Ba2H3Br [P-3m1] by BLYP → energy of formation -1.0 eV per atom
ZnZrMg [P4/nmm], +2.4% biaxial strain in the (001) plane by r2SCAN (remark: without LO-TO splitting) → top optical phonon 252 cm⁻¹
vanadium diphosphide (VP2) [P6/mmm] by HSE06 → volume 13 Å³ per atom
3R-MoS2 [R3m] by GFN1-xTB (tight binding) (remark: doubtful: it relaxed to a cell whose proportions differ from the given one's by over 8%) → theoretical band gap 1.0 eV
La2B [R-3m] by r2SCAN → volume 31 Å³ per atom
ordered SnSe1.5Te0.5 [P-6m2] by rVV10 → energy of formation -0.1 eV per atom
Ga2Sc2Y3N7 [R-3m] by optB88-vdW → theoretical smallest direct gap 1.085 eV
ordered Ta0.375Nb0.625 [P4/mmm] by PBEsol → resistivity at 300 K 18 μΩ cm
ordered Rb0.5K1.5ZnSe2 [Cm] by MACE-MPA-0+D3(BJ) (machine-learned potential) → bulk modulus 26 GPa
K4SiCN4 [C2/m] by HSE06 (remark: doubtful: the cell and its end members may not have kept one structure) → energy of mixing from K2CN2 and K2SiN2 in the C2/m structure 23.25 meV/atom
Cd5OSe4 [I-4m2] by HSE06 → theoretical smallest direct gap 1.261 eV
CoSc4 [I4/m], +1% biaxial strain in the (100) plane, other dimensions held by r2SCAN → density of states within about 0.2 eV of the Fermi level 1.101 states/eV per atom, energy relative to the unstrained cell 2.035 meV/atom, mean in-plane stress, positive in tension 1.540 GPa
Ga3Y6In2Si [I4mm] by PBEsol (remark: without LO-TO splitting) → top optical phonon 252 cm⁻¹
GaScSe2O6F2 [Pm] by r2SCAN+D3(BJ)-ATM → mean electronic relative permittivity 3.311, long-wavelength refractive index (mean over directions) 1.820
Y2SiMoO8 [I-4] by r2SCAN+D3(BJ)-ATM → mean electron mass 2.67 electron masses
platinic oxide (PtO2) [R-3m] by r2SCAN+D3(BJ) → theoretical smallest direct gap 2.316 eV